compound & space group & case & theory & remark & surface energy [J/m²] \\
\hline
NbRh$_{5}$In$_{4}$ & P4/mmm, no. 123 & (101) surface plane, 11.9 Å film & HSE06 & doubtful: it includes the strain energy of another functional's geometry & 1.77 \\
CaAl$_{2}$Se$_{4}$ & I422, no. 97 & (100) surface plane, 7.4 Å film & r²SCAN & - & 0.16 \\
Sn$_{2}$NiF$_{6}$ & P$\bar{3}$, no. 147 & (10$\bar{1}$0) surface plane, 5.1 Å film & r²SCAN & - & 0.20 \\
ordered InP$_{0.5}$As$_{0.5}$ & Pca2$_{1}$, no. 29 & (110) surface plane, 10.3 Å film & GGA-PBEsol & - & 0.69 \\
MgLaZn & P$\bar{6}$2m, no. 189 & (10$\bar{1}$0) surface plane, 12.7 Å film & HSE06 & doubtful: it includes the strain energy of another functional's geometry & 1.03 \\
Eu5Pd2 & C2/c & (100) surface, 8.2 Å film & GGA-PBEsol & - & 0.70 \\
CuPdSrGe2(100) slab & No. 119 & 4.3 Å thick & HSE06 & doubtful: it includes the strain energy of another functional's geometry & 0.90 \\
MnP-type zirconium monotelluride & Pnma, no. 62 & (110) surface plane, 5.0 Å film & PET-MAD-S 1.6 (machine-learned potential) & - & 0.97 \\
Ti5Nb & Amm2 & (010) surface, 9.8 Å film & BEEF-vdW & doubtful: it includes the strain energy of another functional's geometry & 1.95 \\
Sc$_{6}$MoAs$_{2}$ & P$\bar{6}$2m, no. 189 & (10$\bar{1}$0) surface plane, 12.6 Å film & r²SCAN & - & 1.04 \\
SrIr2Si2 & P4/nmm & (100) surface, 6.2 Å film & BLYP & doubtful: it includes the strain energy of another functional's geometry & 0.91 \\
Rb$_{2}$N$_{3}$I & P4/mbm, no. 127 & (100) surface plane, 9.3 Å film & r²SCAN & - & 0.19 \\